DFT results

Within r2SCAN, an O atom (bonded to 4 Zr at 2.16 to 2.46 Å; 2.8 Å from the defect's centre; 4.4 Å into the monoclinic ZrO2(010) from the electrode's outer plane) at Cl on O's site (2.1 Å into the monoclinic ZrO2(010) from the electrode's outer plane) in a stack of MIM structure with a monoclinic ZrO<sub>2</sub>(010) dielectric, TiN(001) electrodes and 5.5 × 10¹⁴ cm⁻² of excess O (remark: one small model of the interface) is found to have a ground-state atoms-in-molecules (AIM) charge on O of -1.36 e and a screening charge (electrons gained) on the core-hole atom in bands within roughly 1 eV of E<sub>F</sub> of 0.00.